According to MGGAC, an ultrathin sheet of rhombohedral CdAt2 (space group R-3m) (4L) has a CBM depth below vacuum of 3.82 eV.
According to PET-OMat-S (machine-learned potential), a neutral tantalum vacancy (V_Ta) in tetragonal TaZn2Ga4 (space group I4/mmm) (relative to the pure elements, supercell of 28 atoms) has a ΔEf of 1.36 eV.
At the r2SCAN level, a tetragonal Cu8Sb(110) slab (space group I4/mmm) (slab thickness = 11.0 Å) shows an average nearest-neighbor distance ⟨dNN⟩ of 2.509 Å, a height difference between the highest and lowest nuclei in the film of 9.206 Å and a closest atom–atom distance of 2.470 Å.
According to HISS+SOC, a monoclinic SrTeO4(001) slab (space group P2/c) (slab thickness = 10.6 Å) (remark: doubtful: it includes the strain energy of another functional's geometry) has a specific surface energy of 0.70 J/m^2.
According to r2SCAN, rhombohedral Sr2CuSi (space group R3m) has a DOS within ~0.2 eV of EF of 0.630 states/eV per atom and a ⟨vF⟩ of 3.654 10⁵ m/s.
According to PBEsol, a trigonal Rb2NaIrBr6(10-10) slab (space group P-3m1) (slab thickness = 6.4 Å) has a specific surface energy of 0.09 J/m^2.
At the r²SCAN+rVV10 level, manganese at the vanadium position (Mn_V) (site 2 of 2) in trigonal Ta3NbV2C6 (space group P3m1) (1/8 substitution) (remark: doubtful: the cells may differ in a second way, such as a distortion that only some of them made, so their differences needn't come from the stated change) shows a DOS within ~0.4 eV of EF of 0.375 states/eV per atom.
According to MACE-MPA-0+D3(BJ) (machine-learned potential), a neutral tin vacancy (V_Sn) in tetragonal HfSnO4 (space group I-4m2) (relative to the pure elements, supercell of 30 atoms) has a ΔEf of 11.14 eV.
According to optB88-vdW, an ultrathin sheet of monoclinic TlNbOBr4 (space group C2) (2L) has a CBM depth below vacuum of 5.83 eV.
At the r2SCAN level, Ge substituting for Si in CoSi4 (space group I4/mmm) (1 in 20) shows a DOS within ~0.4 eV of EF of 0.252 states/eV per atom.
At the HSE06 level, tungsten at the zirconium position (W_Zr) in tetragonal ZrS (space group P4/nmm) (1/16 substitution) (remark: doubtful: it includes the strain energy of another functional's geometry) shows a substitutional energy of 3.39 eV.
According to HSE06, a neutral Zn-on-Hf antisite (site 1 of 2) in Hf4ZnInC2 (space group P-6m2) (32-atom cell) has a DOS within ~0.4 eV of EF of 0.365 states/eV per atom.
At the LDA level, a tetragonal TiMo2(110) slab (space group I4/mmm) (slab thickness = 8.8 Å) shows a work function of 4.93 eV.
According to PBEsol, a film with its surfaces parallel to the (10-11) planes of ZrB2 (thickness ~13 Å, Ti replacing the outermost Zr atoms) has an average nearest-neighbor distance ⟨dNN⟩ of 2.009 Å, a z_max − z_min of the atomic positions of 11.14 Å and a first-neighbor distance from a substitutional site to the film's host atoms of 2.342 Å.
At the HSE06 level, gallium at the zinc position (Ga_Zn) in orthorhombic Sr2Ag3Zn (space group Fmmm) (1/6 substitution) shows a substitutional energy of -0.18 eV.
At the HSEsol+SOC level, a tetragonal LaIrSbO(100) slab (space group P4/nmm) (slab thickness = 12.6 Å) (remark: doubtful) shows a work function of 3.60 eV.
At the LDA level, an ultrathin sheet of tetragonal YBiO2I2 (space group P4mm) (2L) shows a computed band gap Eg of 1.52 eV.
At the r2SCAN level, La2Fe2GeSi (space group P4mm) shows a DOS within ~0.4 eV of EF of 0.820 states/eV per atom.
At the r2SCAN level, the (101) surface of Rb2TeCl2Br4 (space group I4/m) (6.1 Å film) shows an average nearest-neighbor distance ⟨dNN⟩ of 2.813 Å, a height difference between the highest and lowest nuclei in the film of 3.327 Å and a closest atom–atom distance of 2.561 Å.
According to PBEsol, SrMgInAl2 (space group Imm2) has a DOS within ~0.4 eV of EF of 0.286 states/eV per atom.
According to HSE12, silicon at the germanium position (Si_Ge) (site 1 of 2) in tetragonal Y8Ge5Te (space group I-4) (1/10 substitution) has a DOS within ~0.4 eV of EF of 0.584 states/eV per atom.
At the r2SCAN level, a cubic AgS2(001) slab (space group Pa-3) (slab thickness = 12.2 Å) shows a specific surface energy of 0.30 J/m^2.
According to HSE06, a neutral Ta vacancy (next to 4 Mo and 4 W) in Ta4WMo3 (space group Pmmm) (32-atom cell) has a DOS within ~0.4 eV of EF of 0.661 states/eV per atom.
At the PBEsol level, triclinic Cu3AgZn2Sn2S8 (space group P1) shows a bulk modulus B of 73 GPa.